First-principles data

Cu2HgMgSn2 in P-4m2, No. 115 was studied in DFT (r2SCAN), where its Ep,mid/Ep,max of the three principal plasma energies equals 1, its solar absorptance αs (flat surface) equals 27 %, its luminous transmittance in daylight (10 nm film) equals 18 %, its Q_LSP (−ε′/ε″) at 633 nm equals 0.71, its reflectance at 633 nm equals 72 % and its polarization-dependent reflectance difference (633 nm) equals 8 points.
Ga4InMg2 in Imm2, No. 44 was studied in DFT (r2SCAN), where its Ep,mid/Ep,max of the three principal plasma energies equals 0.78, its solar absorptance αs (flat surface) equals 31 %, its luminous transmittance in daylight (10 nm film) equals 8 %, its Q_LSP (−ε′/ε″) at 300 nm equals 1.81, its reflectance at 300 nm equals 78 % and its polarization-dependent reflectance difference (300 nm) equals 3 points.
LiCd2 in P6222 was studied in DFT (r2SCAN), where its Ep,mid/Ep,max of the three principal plasma energies equals 0.88, its solar absorptance αs (flat surface) equals 17 %, its luminous transmittance in daylight (10 nm film) equals 22 %, its Q_LSP (−ε′/ε″) at 300 nm equals 2.43, its reflectance at 300 nm equals 77 % and its polarization-dependent reflectance difference (300 nm) equals 6 points.
Ga4GeW2 in P4/mbm, No. 127 was studied in r²SCAN+rVV10, where its Ep,mid/Ep,max of the three principal plasma energies equals 0.75, its solar absorptance αs (flat surface) equals 37 %, its luminous transmittance in daylight (10 nm film) equals 29 %, its Q_LSP (−ε′/ε″) at 1064 nm equals 0.47, its reflectance at 1064 nm equals 70 % and its polarization-dependent reflectance difference (1064 nm) equals 21 points.
Within DFT (r2SCAN), Ga2LiMg in P4_2/mnm, No. 136 is found to have an Ep,mid/Ep,max of the three principal plasma energies of 0.95, a solar absorptance αs (flat surface) of 24 %, a luminous transmittance in daylight (10 nm film) of 20 %, a Q_LSP (−ε′/ε″) at 532 nm of 1.00, a reflectance at 532 nm of 73 % and a polarization-dependent reflectance difference (532 nm) of 0 points.
Within DFT (r2SCAN), C2Mg3N10Zr9 in P-3m1, No. 164 is found to have an Ep,mid/Ep,max of the three principal plasma energies of 1, a solar absorptance αs (flat surface) of 51 %, a luminous transmittance in daylight (200 nm film) of 9 %, a Q_LSP (−ε′/ε″) at 555 nm of 0.00, a reflectance at 555 nm of 8 % and a polarization-dependent reflectance difference (555 nm) of 0 points.
1T-CNb2S2 in P-3m1, No. 164 was studied in DFT (r2SCAN), where its Ep,mid/Ep,max of the three principal plasma energies equals 1, its solar absorptance αs (flat surface) equals 53 %, its luminous transmittance in daylight (10 nm film) equals 40 %, its Q_LSP (−ε′/ε″) at 633 nm equals 0.00, its reflectance at 633 nm equals 32 % and its polarization-dependent reflectance difference (633 nm) equals 17 points.
S2SnY in R-3m, No. 166 was studied in r²SCAN+rVV10, where its Ep,mid/Ep,max of the three principal plasma energies equals 1, its solar absorptance αs (flat surface) equals 62 %, its luminous transmittance in daylight (200 nm film) equals 3 %, its Q_LSP (−ε′/ε″) at 555 nm equals 0.00, its reflectance at 555 nm equals 21 % and its polarization-dependent reflectance difference (555 nm) equals 21 points.
Within r²SCAN+rVV10, ordered Sn0.75Ge0.25 in P-4m2, No. 115 (remark: only rough, in a semimetal) is found to have an Ep,mid/Ep,max of the three principal plasma energies of 1.
Ag7Ba2 in Cmcm, No. 63 was studied in DFT (r2SCAN), where its Ep,mid/Ep,max of the three principal plasma energies equals 0.91, its solar absorptance αs (flat surface) equals 34 %, its Q_LSP (−ε′/ε″) at 1064 nm equals 0.71, its reflectance at 1064 nm equals 73 % and its polarization-dependent reflectance difference (1064 nm) equals 8 points.
Ga2GePt2Zn in Pnma, No. 62 was studied in DFT (r2SCAN), where its Ep,mid/Ep,max of the three principal plasma energies equals 0.95, its solar absorptance αs (flat surface) equals 24 %, its luminous transmittance in daylight (10 nm film) equals 47 %, its Q_LSP (−ε′/ε″) at 800 nm equals 2.45, its reflectance at 800 nm equals 87 % and its polarization-dependent reflectance difference (800 nm) equals 3 points.
Within DFT (r2SCAN), TaW in Fd-3m, No. 227 (wavelength: 633, thickness: 10) is found to have an Ep,mid/Ep,max of the three principal plasma energies of 1, a reflectance at 633 nm of 56 %, a Q_LSP (−ε′/ε″) at 633 nm of 0.03, a CIELAB L* of 79, a CIELAB a* of 0.00 and a CIE b* of 2.
Within DFT (r2SCAN), Ca2S5Sc4Si in P2/m, No. 10 is found to have an Ep,mid/Ep,max of the three principal plasma energies of 0.98, a solar absorptance αs (flat surface) of 64 %, a luminous transmittance in daylight (200 nm film) of 0.00 %, a Q_LSP (−ε′/ε″) at 555 nm of 0.00, a reflectance at 555 nm of 24 % and a polarization-dependent reflectance difference (555 nm) of 8 points.
Within r²SCAN+rVV10, Bi7Te in R-3m is found to have an Ep,mid/Ep,max of the three principal plasma energies of 1, a solar absorptance αs (flat surface) of 28 %, a luminous transmittance in daylight (10 nm film) of 12 %, a Q_LSP (−ε′/ε″) at 633 nm of 0.67, a reflectance at 633 nm of 77 % and a polarization-dependent reflectance difference (633 nm) of 1 points.
Within DFT (r2SCAN), C8Cl6Hf11 in P3m1, No. 156 is found to have an Ep,mid/Ep,max of the three principal plasma energies of 1, a solar absorptance αs (flat surface) of 56 %, a luminous transmittance in daylight (200 nm film) of 1 %, a Q_LSP (−ε′/ε″) at 555 nm of 0.00, a reflectance at 555 nm of 18 % and a polarization-dependent reflectance difference (555 nm) of 6 points.
Within r²SCAN+rVV10, SeTe in C2/m, No. 12 is found to have an Ep,mid/Ep,max of the three principal plasma energies of 0.76, a solar absorptance αs (flat surface) of 15 %, a luminous transmittance in daylight (10 nm film) of 17 %, a Q_LSP (−ε′/ε″) at 633 nm of 1.97, a reflectance at 633 nm of 87 % and a polarization-dependent reflectance difference (633 nm) of 8 points.
Within DFT (r2SCAN), Ca4InPb3 in Im-3m is found to have an Ep,mid/Ep,max of the three principal plasma energies of 1, a solar absorptance αs (flat surface) of 26 %, a luminous transmittance in daylight (10 nm film) of 55 %, a Q_LSP (−ε′/ε″) at 800 nm of 2.47, a reflectance at 800 nm of 86 % and a polarization-dependent reflectance difference (800 nm) of 0 points.
Within DFT (r2SCAN), FeO6Sr2Ti in Fm-3m, No. 225 is found to have an Ep,mid/Ep,max of the three principal plasma energies of 0.99, a solar absorptance αs (flat surface) of 68 %, a luminous transmittance in daylight (10 nm film) of 73 %, a Q_LSP (−ε′/ε″) at 633 nm of 0.00, a reflectance at 633 nm of 16 % and a color coordinate difference a* − b* of 12.
AsIn14La in P4/mmm, No. 123 was studied in r²SCAN+rVV10, where its Ep,mid/Ep,max of the three principal plasma energies equals 1, its solar absorptance αs (flat surface) equals 12 %, its luminous transmittance in daylight (10 nm film) equals 16 %, its Q_LSP (−ε′/ε″) at 532 nm equals 2.49, its reflectance at 532 nm equals 87 % and its polarization-dependent reflectance difference (532 nm) equals 1 points.
Within DFT (r2SCAN), AlMo3O8 in P-1, No. 2 (wavelength: 555, thickness: 200) (remark: only rough, in a semimetal) is found to have an Ep,mid/Ep,max of the three principal plasma energies of 0.91.
C3Sc2 in I-43d, No. 220 was studied in DFT (r2SCAN), where its Ep,mid/Ep,max of the three principal plasma energies equals 1, its solar absorptance αs (flat surface) equals 43 %, its luminous transmittance in daylight (10 nm film) equals 37 %, its Q_LSP (−ε′/ε″) at 633 nm equals 0.51, its reflectance at 633 nm equals 61 % and its polarization-dependent reflectance difference (633 nm) equals 0 points.
VRuRh6Ir in Cmmm was studied in DFT (r2SCAN), where its Ep,mid/Ep,max of the three principal plasma energies equals 0.98, its solar absorptance αs (flat surface) equals 21 %, its luminous transmittance in daylight (10 nm film) equals 8 %, its Q_LSP (−ε′/ε″) at 633 nm equals 0.71, its reflectance at 633 nm equals 78 % and its polarization-dependent reflectance difference (633 nm) equals 1 points.
Within DFT (r2SCAN), ZnGa3Al2As6 in P-4m2 is found to have an Ep,mid/Ep,max of the three principal plasma energies of 1, a solar absorptance αs (flat surface) of 71 %, a luminous transmittance in daylight (200 nm film) of 27 %, a Q_LSP (−ε′/ε″) at 555 nm of 0.00, a reflectance at 555 nm of 26 % and a polarization-dependent reflectance difference (555 nm) of 3 points.
Within r²SCAN+rVV10, Ba3Ge2Se4Y2 in R-3m, No. 166 is found to have an Ep,mid/Ep,max of the three principal plasma energies of 1, a solar absorptance αs (flat surface) of 63 %, a luminous transmittance in daylight (200 nm film) of 0.00 %, a Q_LSP (−ε′/ε″) at 555 nm of 0.00, a reflectance at 555 nm of 23 % and a polarization-dependent reflectance difference (555 nm) of 6 points.